ZnAl₂Se₂S₂ (space group #5), 600 K
functional: r²SCAN
lattice contribution to the thermal conductivity parallel to a: 4.4 W/(m K)
b-axis lattice thermal conductivity: 5.7 W/(m K)
κL,c: 4.8 W/(m K)

TiTaV₂O₆ (space group #1), 600 K
functional: r2SCAN+U
phononic part of the thermal conductivity: 5.7 W/(m K)
κ_lat without phonon-isotope scattering: 5.7 W/(m K)
polycrystalline lattice thermal conductivity (100 nm grain size): 3.9 W/(m K)
lattice thermal diffusivity: 1.6 mm²/s
heat capacity at constant volume (Cv): 3.49 MJ/(m³ K)
anharmonic phonon line width in % of frequency (heat-capacity-weighted average): 3.1